r2SCAN+rVV10 predicts that a (0001)-oriented surface of IrAl3 intermetallic (space group P63/mmc) (15.5 Å thick) (remark: doubtful: it includes the strain energy of another functional's geometry) has a surface energy σ of 1.73 J/m2. r²SCAN predicts that a neutral Ni vacancy in platinum nickel boride PtNi2B (space group Cmcm) (24 atoms per supercell) has a mean outward relaxation of the nearest neighbours around the defect of -0.012 angstrom and a largest atomic shift in the host crystal of 0.141 angstrom.